{"compound": "CuPt", "space_group": "P4/mmm, no. 123", "method": "PBE", "remark": "doubtful: it includes the strain energy of another functional's geometry", "enthalpy of mixing ΔH_mix with respect to pure Fm-3m copper and Fm-3m platinum [meV/atom]": -123.1}